tetragonal Ba$_{3}$CaSe$_{4}$ (P4/mmm, no. 123) by PET-OMat-S (machine-learned potential) → lowest optical phonon at the zone centre (negative if imaginary) 25.30 cm⁻¹
Ge5Si3 (Cm), +1% biaxial strain in the (010) plane by DFT (r2SCAN) → lowest optical phonon at the zone centre (negative if imaginary) 76.68 cm⁻¹
tetragonal CoSi$_{2}$ (I4/mcm, no. 140), at 1.5 GPa by optB88-vdW → lowest optical phonon at the zone centre (negative if imaginary) 176.0 cm⁻¹
orthorhombic Cs$_{2}$AgAs (Cmcm, no. 63), +3% biaxial strain in the (001) plane by r²SCAN+D4 → lowest optical phonon at the zone centre (negative if imaginary) 35.98 cm⁻¹, mean electronic relative permittivity 6.220, long-wavelength refractive index (mean over directions) 2.494
orthorhombic SrAg$_{2}$AlGe (Imm2, no. 44) by DFT (PBEsol) → lowest optical phonon at the zone centre (negative if imaginary) 59.73 cm⁻¹
orthorhombic LaRhNi (Imma, no. 74) by DFT (PBEsol) → lowest optical phonon at the zone centre (negative if imaginary) 88.93 cm⁻¹, electron-phonon coupling constant λ 0.349, electrons' mean free path at 300 K 4.339 nm
orthorhombic Mo$_{3}$Ru (Immm, no. 71) by hybrid DFT (HSE06) → lowest optical phonon at the zone centre (negative if imaginary) 100.0 cm⁻¹
trigonal HfSSe (P3m1, no. 156), at 2 GPa by PET-OMat-S+D3(BJ) (machine-learned potential) → lowest optical phonon at the zone centre (negative if imaginary) 21.74 cm⁻¹
BaCu2SiSe2Te2 (C2) by DFT (PBEsol) → lowest optical phonon at the zone centre (negative if imaginary) 37.09 cm⁻¹
cubic Pd$_{3}$Zn (Pm$\bar{3}$m, no. 221) by DFT (PBEsol) → lowest optical phonon at the zone centre (negative if imaginary) 140.1 cm⁻¹
orthorhombic Mo$_{3}$Rh (Immm, no. 71) by MACE-MPA-0 (machine-learned potential) → lowest optical phonon at the zone centre (negative if imaginary) 67.38 cm⁻¹
orthorhombic AgCu$_{2}$PS$_{4}$ (Pmn2$_{1}$, no. 31), +0.8% biaxial strain in the (001) plane by DFT (PBEsol) → lowest optical phonon at the zone centre (negative if imaginary) 40.07 cm⁻¹
monoclinic Cs$_{2}$TiF$_{4}$Cl$_{2}$ (C2/m, no. 12), -0.8% biaxial strain in the (001) plane by DFT (PBEsol) → lowest optical phonon at the zone centre (negative if imaginary) 47.27 cm⁻¹, mean electronic relative permittivity 2.408, long-wavelength refractive index (mean over directions) 1.552
InAlSb2 (P-4m2) by PET-MAD-S 1.6+D3(BJ) (machine-learned potential) → lowest optical phonon at the zone centre (negative if imaginary) 39.19 cm⁻¹
orthorhombic Ta$_{6}$NiPt$_{3}$ (Amm2, no. 38), +0.75% biaxial strain in the (100) plane by PET-OMat-S (machine-learned potential) → lowest optical phonon at the zone centre (negative if imaginary) 45.45 cm⁻¹
tetragonal AgAlO$_{2}$ (I$\bar{4}$2d, no. 122) by DFT (PBEsol) → lowest optical phonon at the zone centre (negative if imaginary) 48.98 cm⁻¹, mean lattice thermal conductivity at 300 K 1.182 W/(m K), lattice thermal conductivity across the c axis at 300 K 1.222 W/(m K), lattice thermal conductivity along the c axis at 300 K 1.103 W/(m K), mean lattice thermal conductivity at 300 K with a single isotope of each element 1.183 W/(m K)
trigonal InAlP$_{2}$ (P3m1, no. 156), at 1 GPa by GFN1-xTB (tight binding) → lowest optical phonon at the zone centre (negative if imaginary) 51.04 cm⁻¹
K3RbBeSb2 (R3m) by r²SCAN+D3(BJ) → lowest optical phonon at the zone centre (negative if imaginary) 29.33 cm⁻¹, mean electronic relative permittivity 4.408, long-wavelength refractive index (mean over directions) 2.100
rhombohedral Cu$_{2}$Zn$_{3}$O$_{5}$ (R3m, no. 160), on the lattice of Cd2Zn3O5 by SevenNet-0 (machine-learned potential) → lowest optical phonon at the zone centre (negative if imaginary) 49.40 cm⁻¹
orthorhombic In$_{2}$Al$_{2}$N$_{3}$As (Cmm2, no. 35) by DFT (r2SCAN) → lowest optical phonon at the zone centre (negative if imaginary) 90.23 cm⁻¹
rhombohedral Ta$_{3}$NbS$_{8}$ (R$\bar{3}$m, no. 166) by r²SCAN+D3(BJ) → lowest optical phonon at the zone centre (negative if imaginary) 87.82 cm⁻¹
monoclinic At$_{2}$Cl (C2, no. 5), on the lattice of At2Br by r²SCAN+D3(BJ) → lowest optical phonon at the zone centre (negative if imaginary) 16.75 cm⁻¹
orthorhombic HfIn$_{5}$ (Cmmm, no. 65) by PET-MAD-S 1.6 (machine-learned potential) → lowest optical phonon at the zone centre (negative if imaginary) 39.36 cm⁻¹
tetragonal Sr$_{2}$CoAuP (P4/mmm, no. 123) by hybrid DFT (HSE06) → lowest optical phonon at the zone centre (negative if imaginary) -50.89 cm⁻¹